First-principles data

With r²SCAN+DMFT on the frontier bands at 600 K, paramagnetic, we obtain for VO2(M1) (space group P21/c) (bands: r2scan, kelvin: 600) an Eg from paramagnetic frontier-band DMFT of 0.0 eV. When VO2 (P21/c) is measured, the band gap is 0.6 eV.